DFT results

uncovered β-Si3N4(0001), reaction SiMe3(NMe2) → SiMe3* + NMe2* (dissociative adsorption), A = 1.50 nm² per surface cell | r2SCAN+rVV10 (remark: not checked against measurements) | E_ads before reaction (negative = bound) -2.44 eV | reaction energy ΔE, separated reactants → product -3.38 eV
chlorine-passivated silicon (001) surface with 2×1 periodicity, reaction GeH2(g) + Cl* → GeH2Cl* (insertion in a surface bond) at a surface Ge atom next to Si, A = 2.36 nm² per surface cell | ωB97M-V//r2SCAN+rVV10 with a CCSD(T) cluster correction (remark: not checked against measurements) | E_ads before reaction (negative = bound) -0.45 eV | reaction energy ΔE, separated reactants → product -2.17 eV